According to r2SCAN with HSE06's shift, amorphous yttrium hafnium zirconium oxide (Hf/(Y+Hf+Zr) = 0.29, Zr/(Y+Hf+Zr) = 0.26) (remark: a learned potential made the glass) has a computed Tauc gap of 5.30 eV and a refractive index at 633 nm of 2.065.

According to r2SCAN with HSE06's shift, amorphous silicon zinc germanium oxide (Zn/(Si+Zn+Ge) = 0.34, Ge/(Si+Zn+Ge) = 0.12) (remark: a learned potential made the glass) has a computed Tauc gap of 4.72 eV and a refractive index at 633 nm of 1.616.